Computed values

At the r²SCAN+U level, CoKO$_{4}$Sn (P2/m, #10) shows a mean K Bader volume of 19.0 Å^3, a mean Co Bader volume of 7.6 Å^3, a mean Sn Bader volume of 10.2 Å^3 and a mean O Bader volume of 14.2 Å^3.

According to r²SCAN, CaPd5In2 (I4/mmm) has a mean Ca Bader volume of 12.0 Å^3, a mean Pd Bader volume of 19.4 Å^3 and a mean In Bader volume of 15.3 Å^3.

According to r²SCAN, AlCa$_{3}$N$_{3}$ (Cmce, #64) has a mean Ca Bader volume of 12.6 Å^3, a mean Al Bader volume of 3.9 Å^3 and a mean N Bader volume of 19.3 Å^3.

According to r²SCAN, MgIr2Si2 (I4/mmm) has a mean Mg Bader volume of 6.3 Å^3, a mean Ir Bader volume of 24.1 Å^3 and a mean Si Bader volume of 12.1 Å^3.

At the r²SCAN level, La2Ir2Al (Immm) shows a mean La Bader volume of 21.7 Å^3, a mean Ir Bader volume of 28.7 Å^3 and a mean Al Bader volume of 11.1 Å^3.

According to r²SCAN+U, BaMn$_{2}$O$_{8}$V$_{2}$ (I4$_{1}$/acd, #142) has a mean Ba Bader volume of 23.5 Å^3, a mean Mn Bader volume of 9.4 Å^3, a mean V Bader volume of 7.5 Å^3 and a mean O Bader volume of 14.3 Å^3.

At the r²SCAN level, InIr$_{6}$Sc$_{5}$ (Immm, #71) shows a mean Sc Bader volume of 9.3 Å^3, a mean Ir Bader volume of 22.9 Å^3 and a mean In Bader volume of 14.6 Å^3.

According to r²SCAN, Ti2Pd9Sb (P4/mmm) has a mean Ti Bader volume of 9.6 Å^3, a mean Pd Bader volume of 16.3 Å^3 and a mean Sb Bader volume of 17.6 Å^3.

According to r²SCAN, Nb6VW (Amm2) has a mean Nb Bader volume of 17.2 Å^3, a mean V Bader volume of 13.6 Å^3 and a mean W Bader volume of 21.5 Å^3.

At the r²SCAN+rVV10 level, K8I3BrCl4 (R-3m) shows a mean K Bader volume of 22.1 Å^3, a mean I Bader volume of 57.9 Å^3, a mean Br Bader volume of 49.1 Å^3 and a mean Cl Bader volume of 41.2 Å^3.

At the r²SCAN level, S$_{2}$Se$_{2}$V$_{5}$ (C2/m, #12) shows a mean V Bader volume of 11.3 Å^3, a mean Se Bader volume of 25.6 Å^3 and a mean S Bader volume of 21.9 Å^3.

According to r²SCAN+rVV10, C$_{10}$H$_{6}$Br$_{2}$Cl$_{2}$CuF$_{2}$N$_{2}$ (P2$_{1}$/c, #14) has a mean Cu Bader volume of 11.9 Å^3, a mean C Bader volume of 9.8 Å^3, a mean N Bader volume of 11.8 Å^3, a mean H Bader volume of 5.8 Å^3, a mean Br Bader volume of 33.0 Å^3 and a mean Cl Bader volume of 32.3 Å^3.

According to r²SCAN+rVV10, C9H18N2O3S (P-1) has a mean C Bader volume of 9.6 Å^3, a mean H Bader volume of 6.2 Å^3, a mean O Bader volume of 17.3 Å^3, a mean N Bader volume of 11.1 Å^3 and a mean S Bader volume of 5.1 Å^3.

At the r²SCAN level, Fe4Ni5 (Immm) shows a mean Fe Bader volume of 10.8 Å^3 and a mean Ni Bader volume of 11.6 Å^3.

At the r²SCAN+rVV10 level, AgCuSn$_{2}$Te$_{4}$ (Fmm2, #42) shows a mean Ag Bader volume of 25.0 Å^3, a mean Cu Bader volume of 17.3 Å^3, a mean Sn Bader volume of 26.9 Å^3 and a mean Te Bader volume of 37.8 Å^3.

According to r²SCAN, Al$_{12}$Ni (Im$\bar{3}$, #204) has a mean Ni Bader volume of 20.1 Å^3 and a mean Al Bader volume of 15.5 Å^3.

According to r²SCAN+rVV10, C$_{18}$H$_{15}$IO$_{2}$S (P2$_{1}$, #4) has a mean C Bader volume of 10.0 Å^3, a mean H Bader volume of 6.6 Å^3, a mean O Bader volume of 15.5 Å^3, a mean S Bader volume of 26.3 Å^3 and a mean I Bader volume of 45.6 Å^3.

According to r²SCAN, Ac$_{4}$Ce$_{3}$LaN$_{8}$ (R$\bar{3}$m, #166) has a mean La Bader volume of 19.7 Å^3, a mean Ce Bader volume of 18.5 Å^3, a mean Ac Bader volume of 23.1 Å^3 and a mean N Bader volume of 16.6 Å^3.

At the r²SCAN+rVV10 level, CH8N10 (P-1) shows a mean C Bader volume of 4.3 Å^3, a mean H Bader volume of 3.1 Å^3 and a mean N Bader volume of 13.8 Å^3.

According to r²SCAN+rVV10, Ca$_{6}$SSe$_{5}$ (C2/m, #12) has a mean Ca Bader volume of 13.7 Å^3, a mean Se Bader volume of 37.4 Å^3 and a mean S Bader volume of 34.3 Å^3.

At the r²SCAN+rVV10 level, HfSe$_{6}$Tl$_{2}$U$_{2}$ (C2/m, #12) shows a mean Tl Bader volume of 31.8 Å^3, a mean U Bader volume of 22.2 Å^3, a mean Hf Bader volume of 13.8 Å^3 and a mean Se Bader volume of 34.2 Å^3.

According to r²SCAN, Al$_{2}$BaIrZn (P4/mmm, #123) has a mean Ba Bader volume of 27.9 Å^3, a mean Ir Bader volume of 40.6 Å^3, a mean Zn Bader volume of 19.0 Å^3 and a mean Al Bader volume of 13.2 Å^3.

According to r²SCAN+U, Na2Ca2NpO6 (C2/m) has a mean Na Bader volume of 8.9 Å^3, a mean Ca Bader volume of 12.0 Å^3, a mean Np Bader volume of 14.2 Å^3 and a mean O Bader volume of 17.8 Å^3.

According to r²SCAN, CuGeRh$_{2}$ (P4/mmm, #123) has a mean Rh Bader volume of 15.2 Å^3, a mean Cu Bader volume of 10.2 Å^3 and a mean Ge Bader volume of 12.0 Å^3.

According to r²SCAN, Ni$_{6}$Ti$_{5}$Zr (Cmmm, #65) has a mean Zr Bader volume of 14.5 Å^3, a mean Ti Bader volume of 10.3 Å^3 and a mean Ni Bader volume of 16.8 Å^3.

At the r²SCAN level, MnPt$_{2}$Ta (P4/mmm, #123) shows a mean Ta Bader volume of 13.0 Å^3, a mean Mn Bader volume of 10.7 Å^3 and a mean Pt Bader volume of 18.3 Å^3.

At the r²SCAN level, Co$_{2}$Hf$_{6}$N (P2$_{1}$/c, #14) shows a mean Hf Bader volume of 16.8 Å^3, a mean Co Bader volume of 21.5 Å^3 and a mean N Bader volume of 11.8 Å^3.

At the r²SCAN+rVV10 level, C11H10Cl2N2 (Cc) shows a mean C Bader volume of 9.6 Å^3, a mean H Bader volume of 5.8 Å^3, a mean N Bader volume of 14.5 Å^3 and a mean Cl Bader volume of 29.7 Å^3.

At the r²SCAN level, PtRhSn$_{4}$ (P4/mmm, #123) shows a mean Rh Bader volume of 21.1 Å^3, a mean Pt Bader volume of 24.5 Å^3 and a mean Sn Bader volume of 21.4 Å^3.

At the r²SCAN+rVV10 level, AuIK$_{2}$ (P2$_{1}$/m, #11) shows a mean K Bader volume of 22.7 Å^3, a mean Au Bader volume of 42.8 Å^3 and a mean I Bader volume of 57.4 Å^3.

At the r²SCAN level, Ge$_{3}$Ni$_{2}$Y$_{2}$ (Cmcm, #63) shows a mean Y Bader volume of 15.0 Å^3, a mean Ni Bader volume of 14.3 Å^3 and a mean Ge Bader volume of 21.2 Å^3.

At the r²SCAN level, Ac$_{2}$O$_{3}$ (P$\bar{3}$m1, #164) shows a mean Ac Bader volume of 22.2 Å^3 and a mean O Bader volume of 15.8 Å^3.